formula  space group  functional  result
NpS$_2$Br$_2$  No. 12  r2SCAN+rVV10  band centre from the valence band top (filled shells, Br 4p) -2.39 eV
Rb$_2$NaBAs$_2$  No. 12  r2SCAN+rVV10  band centre from the valence band top (filled shells, As 4p) -1.70 eV
K$_6$InTe$_4$Cl  No. 186  r2SCAN+rVV10  band centre from the valence band top (filled shells, Te 5s) -9.52 eV; electrons per atom (filled shells, Te 5p) 5.0; band centre from the valence band top (filled shells, Te 5p) -0.87 eV; electrons per atom (filled shells, Cl 3p) 5.8; band centre from the valence band top (filled shells, Cl 3p) -2.59 eV
RbSbH$_2$Cl$_8$  No. 2  r2SCAN+rVV10  band centre from the valence band top (filled shells, H 1s) -5.04 eV; electrons per atom (filled shells, Cl 3p) 5.4; band centre from the valence band top (filled shells, Cl 3p) -1.56 eV